First-principles data

monoclinic HfO2, complex of indium incorporated on the hafnium sublattice and zirconium incorporated on the hafnium sublattice, charge +1, spin 1, about C1 symmetry, nucleus: Hf with 7 O at 2.07 to 2.19 Å, 3.71 Å from the atom with the most spin; hybrid DFT (HSE06); Voronoi spin population of the atom -0.018 electrons; PAW-sphere s spin population of the atom -0.001 electrons; p-orbital spin population in the atom's PAW sphere -0.001 electrons; atomic d spin population ρd (PAW sphere) -0.018 electrons
hexagonal La2O3 in P-3m1, Cu on La's site, charge +1, spin 1/2, about C1 symmetry, nucleus: La with 7 O at 2.33 to 2.81 Å, 2.81 Å from the atom with the most spin; DD-PBE0 on HSE06 geometries (remark: a lower, rearranged state exists); Voronoi spin population of the atom -0.004 electrons
corundum (Al2O3), complex of carbon incorporated on the aluminum sublattice and gallium incorporated on the aluminum sublattice, charge +3, spin 1, about C1 symmetry, nucleus: Al with 6 O at 1.83 to 2.00 Å, 3.26 Å from the atom with the most spin; DD-PBE0 on HSE06 geometries; Voronoi spin population of the atom -0.010 electrons
Mg1 O1, complex of boron incorporated on the magnesium sublattice and scandium incorporated on the magnesium sublattice, charge +1, spin 1/2, about Cs symmetry, nucleus: Sc with 6 O at 2.04 to 2.19 Å, part of the defect, 3.45 Å from the atom with the most spin; hybrid DFT (HSE06); Voronoi spin population of the atom -0.001 electrons; atomic d spin population ρd (PAW sphere) -0.003 electrons